First-principles data

compound	symmetry	case	method	remark	result
AlH(CH3)2* → AlH(CH3)* + CH3* on Br-precovered, Al-terminated Al3Ta(110) (7.2 Br/nm²)	-	lateral cell area: 1.4 nm²	harmonic transition-state theory on optB88-vdW//rev-vdW-DF2	the same calculation in rev-vdW-DF2 missed its lab check on clean surfaces' barriers; the layer has a lower arrangement that the search missed; the surface itself rearranges; counts from the reactant's rearranged layer; the top may be too high, as its layer is in a higher form than the reactant's; may include a further rebuilding of the surface; any barrier to entering the layer is left out	log10 of the reaction probability per collision from the gas (300 °C, if the layer doesn't block it) -2.7
amorphous InGaZnO4 with 6.9 OH per nm²	-	band of the Ga-O stretch of O bonded to Ga and W (mixed with the W-O stretch of O bonded to Ga and W; one mode per cell) at the reacting site after the step O-H* + O-WF5* → (O)2WF4* + HF (earlier: WF6 binds at O-H and loses F as HF), 1.2 nm² cell	r2SCAN+rVV10	not checked against measurements; one small patch, and a learned potential made the glass; the product may have lower forms	infrared intensity (per cell, field normal to the surface) 11 km/mol
hexagonal La2O3	P-3m1	C on O's site, net spin 0 μB at charge +6 and 1 μB at charge +5, in a metastable form at charge +6	HSE06	one charge is never the lowest (negative U); an unsure charge correction; such values missed their lab check	emission width at 0 K (electron capture at charge +6) 0.41 eV
amorphous In-Zn oxide (In:Zn = 1:5)	-	Zn atom (bonded to 4 O; 3.25 Å from the defect) at interstitial H (charge -1; as H on metal; nearest metals Zn at 1.6 Å, Zn at 1.7 Å, Zn at 2.9 Å, Zn at 3.2 Å and Zn at 3.2 Å)	r2SCAN	such values missed their lab check; a learned potential made the glass; usually not the lowest form at this charge; includes a lasting rearrangement of the glass	quadrupole coupling C_Q of ⁶⁷Zn 27.1 MHz; field-gradient asymmetry η 0.75
reaction Ir(cod)(Cp)* → Ir(cyclo[CCHCHCHCH])(cod)* + H* on Ir(211) precovered with 7.7 O per nm²	-	1.82 nm² cell, cod: 1,5-cyclooctadiene	RPBE//rev-vdW-DF2	the barrier may be too low, as DFT didn't follow the whole path	activation barrier from the adsorbed reactant 0.89 eV
non-crystalline sp² BN	-	reaction B-N + H2S → B-SH + H-N of one molecule with one B-N bond, initial state with the molecule next to one typical site: 1.51 Å bond, target B with 3 N neighbors, leaving N with 3 B neighbors, angles to the bond 102° and 125°	r2SCAN+rVV10	the glass is a bond-switching model	Bader charge of the attacked B 2.27 e; Bader charge of the leaving N -2.25 e; Bader charge of the molecule's S 0.04 e; Bader charge of the transferred H 0.02 e
hydroxylated anatase TiO2 (001) facet with 4.7 singly coordinated OH groups per nm²	-	C atom (bonded to 3 H and N; one of 2 alike) of intact adsorbed HNMe2, adsorbed at a surface density of 0.78 × 10¹⁴ per cm²	HSE06 ΔSCF on r2SCAN+rVV10 geometries	not checked against measurements; the real surface's full reconstruction is left out; at best metastable, as a reacted form is lower	core-level C 1s binding-energy shift (relative to C bonded to 3 H and N in gaseous HNMe2) -0.13 eV
reaction AlH(CH3)2Cl* + TiCl3* → Ti(CH3)Cl3* + AlH(CH3)Cl* on the Al-terminated Al3Ti(110) surface	-	-	harmonic transition-state theory on r2SCAN+rVV10//rev-vdW-DF2	the same calculation in rev-vdW-DF2 missed its lab check on barriers; a lower path, on which other bonds change too, may exist	log10 of the backward rate constant in s⁻¹ (300 °C, per site at unit coverages) 2.3
elementary step NH3* → NH2* + H* on Cl-covered Mo(321) with 7.2 preadsorbed Cl atoms per nm²	-	lateral cell area: 1.11 nm²	harmonic transition-state theory on RPBE//rev-vdW-DF2	-	log10 of the forward rate constant in s⁻¹ (200 °C) 1.5; log10 of the forward rate constant in s⁻¹ (300 °C) 3.4; log10 of the forward rate constant in s⁻¹ (400 °C) 4.8; log10 of the backward rate constant in s⁻¹ (300 °C, per site at unit coverages) -0.4
post-reaction complex for the gas-phase ligand metathesis ScBr3 + TiCl4 → ScBr2Cl + TiBrCl3	-	total electron spin 0	r2SCAN-D4//ωB97X-D3(BJ)	not checked against measurements	enthalpy at 298 K relative to the separated reactants -75.3 kJ/mol
gaseous SbMe2(tBu)	-	name: (tert-butyl)dimethylantimony	B2GP-PLYP-D3(BJ)//ωB97X-D3(BJ)	not checked against measurements	vertical ionization energy 7.99 eV; adiabatic ionization energy 7.52 eV
amorphous ternary oxide containing indium and gallium in a mole ratio of 2 to 1	-	O atom (bonded to 4 In at 2.12 to 2.36 Å), defect-free, melt-quenched sample 7	LAK on r2SCAN geometries	such values missed their lab check; a learned potential made the glass	quadrupole coupling C_Q of ¹⁷O 2.32 MHz
initially bare monoclinic WO3 (001) surface at a HBr coverage of 5.5 nm⁻²	-	A = 1.08 nm² per surface cell	r2SCAN+rVV10	-	highest occupied level of the slab's upper half (relative to vacuum) -7.10 eV; lowest unoccupied level of the slab's upper half (relative to vacuum) -6.06 eV
4H-silicon carbide	-	complex of vanadium on the Si site and Mg on the Si site, 4H polytype, charge -1, Cs symmetry, local vibrational mode: the 5th highest of 5, mostly of atoms other than the defect's Mg, in a phonon gap	r2SCAN	its lab check passed, but had no case like this; the structure may be metastable in r2SCAN	isotope shift of the harmonic wavenumber (²⁶Mg in place of ²⁴Mg at the defect's Mg) -0.8 cm-1
gaseous SO2F2	-	name: sulfuryl fluoride	binary-encounter-Bethe (BEB) theory on G0W0 levels//ωB97X-D3(BJ)	this method missed its lab check	peak total electron-impact ionization cross section 7.22 Å²
bixbyite yttria	-	Bi_Y defect, 6-fold O-coordinated Y site, mean distance 2.28 Å, total magnetic moment 1 μB for q = -1 and 0 μB for q = -2, metastable configuration for q = -2	HISS	one charge is never the lowest (negative U); this method missed its lab check	transition level above valence band (-1/-2) 5.22 eV; transition level below conduction band (-1/-2) 1.20 eV